First-principles data

[r2SCAN+rVV10] RbTcCl6 (space group R-3m, #166): reflectance (450 nm) = 18 %, reflectance (550 nm) = 21 %, reflectance (633 nm) = 19 %, reflectance (650 nm) = 18 %
[r²SCAN] NiPd4Zn5 (space group P4/mmm, #123): reflectance (450 nm) = 50 %, reflectance (550 nm) = 53 %, reflectance (633 nm) = 59 %, reflectance (650 nm) = 61 %
[r²SCAN] MoZn3 (space group Pm-3m, #221): reflectance (450 nm) = 49 %, reflectance (550 nm) = 42 %, reflectance (633 nm) = 40 %, reflectance (650 nm) = 39 %
[r²SCAN] La3Zn2Al3 (space group Cmcm, #63): reflectance (450 nm) = 59 %, reflectance (550 nm) = 59 %, reflectance (633 nm) = 58 %, reflectance (650 nm) = 59 %
[r²SCAN] HfCo3B (space group Pm-3m, #221): reflectance (450 nm) = 52 %, reflectance (550 nm) = 53 %, reflectance (633 nm) = 49 %, reflectance (650 nm) = 51 %
[r²SCAN] Zr4Ru3Cu (space group Pmmm): reflectance (450 nm) = 46 %, reflectance (550 nm) = 50 %, reflectance (633 nm) = 58 %, reflectance (650 nm) = 59 %
[r²SCAN] Mo5Re24 (space group I-43m): reflectance (450 nm) = 58 %, reflectance (550 nm) = 61 %, reflectance (633 nm) = 63 %, reflectance (650 nm) = 63 %
[r²SCAN] Ti4C2ON (space group R-3m, #166): reflectance (450 nm) = 29 %, reflectance (550 nm) = 24 %, reflectance (633 nm) = 39 %, reflectance (650 nm) = 44 %